Computed values

ωB97M-V/SMD//B3LYP-D4 predicts that the aqueous oxidation of the Si-C bond of Si(OH)3-CH3 (a cluster model of a low-k organosilicate) by H2O2 with F⁻ (1 mol dm⁻³ preassociated etchant, 3 further water molecules treated explicitly, oxidation in more than one elementary step) (remark: this method missed its lab check; the change with temperature is unreliable; probably too high, as this functional overestimates saddles with a long O-O bond) has a Gibbs energy barrier at 80 °C (largest rise from the reactants or any minimum reached first) of 176.7 kJ/mol and a log10 of the Eyring rate per bond in s⁻¹ (80 °C, 1 mol/L of preassociated etchant) of -13.3. ωB97M-V/SMD//B3LYP-D4 gives the aqueous cleavage of the Hf-O bond of Hf(OH)3-OAl(OH)2(H2O) (a cluster model of doped or mixed HfO2) by acid hydrolysis with H3O⁺ (explicit solvation by 3 extra waters, 1 molar etchant, hydrolytic mechanism) (remark: this method missed its lab check; the change with temperature is unreliable; the metal has fewer neighbors than in many solids, so may react far more easily than its film; the metal may hold too few waters; ωB97M-V's barriers on metals are below measured ones; forms with a further bridge, which can be much lower, were left out) a Gibbs energy barrier at 80 °C (largest rise from the reactants or any minimum reached first) of 45.7 kJ/mol, a log10 of the Eyring rate per bond in s⁻¹ (80 °C, 1 mol/L of etchant) of 6.1, a Gibbs energy barrier at 160 °C (largest rise from the reactants or any minimum reached first) of 48.1 kJ/mol and a log10 of the Eyring rate per bond in s⁻¹ (160 °C, 1 mol/L of etchant) of 7.2. ωB97M-V/SMD//B3LYP-D4 gives Si–Si cleavage through H3PO4-assisted water attack on SiH2(SiH3)-SiH3 (a molecular model of silicon) in aqueous solution (3 extra explicit H2O, [etchant] = 1 M, direct route, no adduct) (remark: this method missed its lab check; the change with temperature is unreliable) a Gibbs energy barrier at 80 °C (largest rise from the reactants or any minimum reached first) of 153.0 kJ/mol, a log10 of the Eyring rate per bond in s⁻¹ (80 °C, 1 mol/L of etchant) of -9.8, a Gibbs energy barrier at 160 °C (largest rise from the reactants or any minimum reached first) of 167.8 kJ/mol and a log10 of the Eyring rate per bond in s⁻¹ (160 °C, 1 mol/L of etchant) of -7.3. ωB97M-V/SMD//B3LYP-D4 predicts that the aqueous cleavage of the Si-O bond of Si(OH)3-OB(OH)3⁻ (a cluster model of borosilicate glass) by HF with H3O⁺ (microsolvated by 3 additional H2O, c(preassociated etchant) = 1 mol/L, associative path) (remark: this method missed its lab check; the change with temperature is unreliable) has a Gibbs energy barrier at 80 °C (largest rise from the reactants or any minimum reached first) of 51.3 kJ/mol and a log10 of the Eyring rate per bond in s⁻¹ (80 °C, 1 mol/L of preassociated etchant) of 5.3. ωB97M-V/SMD//B3LYP-D4 gives the aqueous wet-etch step in which water breaks the Ge-H bond of the germanium model cluster GeH2(GeH3)-H (model with 3 extra explicit waters, reacting directly in pure water without forming an adduct) (remark: this method missed its lab check; the change with temperature is unreliable; ωB97M-V's barriers for Ge and SiGe are far above those from measured etch rates) a Gibbs energy barrier at 80 °C (largest rise from the reactants or any minimum reached first) of 198.5 kJ/mol, a log10 of the Eyring rate per bond in s⁻¹ (80 °C, in pure water) of -16.5, a Gibbs energy barrier at 160 °C (largest rise from the reactants or any minimum reached first) of 211.9 kJ/mol and a log10 of the Eyring rate per bond in s⁻¹ (160 °C, in pure water) of -12.6. ωB97M-V/SMD//B3LYP-D4 gives OH⁻-induced splitting of Ge(SiH3)3-SiH3 (SiGe model cluster) at its Ge–Si bond under aqueous conditions (3 extra explicit H2O, [etchant] = 1 M, direct route, no adduct) (remark: this method missed its lab check; the change with temperature is unreliable; ωB97M-V's barriers for Ge and SiGe are far above those from measured etch rates) a Gibbs energy barrier at 80 °C (largest rise from the reactants or any minimum reached first) of 143.4 kJ/mol and a log10 of the Eyring rate per bond in s⁻¹ (80 °C, 1 mol/L of etchant) of -8.3. ωB97M-V/SMD//B3LYP-D4 gives the aqueous cleavage of the Si-O bond of Si(OH)3-OB(OH)3⁻ (a cluster model of borosilicate glass) by OH⁻ (3 further explicit waters, etchant at 1 mol/L, associative path) (remark: this method missed its lab check; the change with temperature is unreliable; continuum solvation is poor at so high a charge) a Gibbs energy barrier at 80 °C (largest rise from the reactants or any minimum reached first) of 69.8 kJ/mol and a log10 of the Eyring rate per bond in s⁻¹ (80 °C, 1 mol/L of etchant) of 2.5. ωB97M-V/SMD//B3LYP-D4 predicts that the aqueous cleavage of the Si-N bond of Si(NH2)3-NHSiH3 (a cluster model of silicon nitride) by water (helped by acetic acid) (3 additional explicit water molecules, 1 M etchant, associative mechanism) (remark: this method missed its lab check; the change with temperature is unreliable; ωB97M-V's Si-N barriers are far below those from measured etch rates) has a Gibbs energy barrier at 80 °C (largest rise from the reactants or any minimum reached first) of 36.0 kJ/mol and a log10 of the Eyring rate per bond in s⁻¹ (80 °C, 1 mol/L of etchant) of 7.5.